With ωB97X-D3(BJ), we obtain for the gas-phase oxidative addition of H2O to the iridium complex Ir(hfac)(CO)2, yielding IrH(hfac)(OH)(CO)2 (hfac: hexafluoroacetylacetonate) an Ir partial charge in the first reactant (Hirshfeld scheme) of 0.10 e, an O–H bond length (reacting bond, second reactant) of 0.96 angstrom, a Mayer bond order in reactant 2 of the O–H bond involved in the reaction of 1.00 and an oxygen partial charge in reactant 2 (Hirshfeld scheme) of -0.33 e.